{"compound": "V4CN3", "space_group": "Pmmm", "method": "GGA-PBEsol", "density [g cm⁻³]": 6.280, "average nearest-neighbour interatomic distance [Å]": 2.029, "lattice parameter a [Å]": 2.888, "lattice constant b [Å]": 4.078, "c-axis length [Å]": 5.789, "mean distance d_avg of the 6 nearest atoms from the V site [Å]": 2.043}
{"compound": "anti-CdI2-type Ti2O", "method": "MACE-MPA-0 (machine-learned potential)", "V/N [Å^3/atom]": 12.2}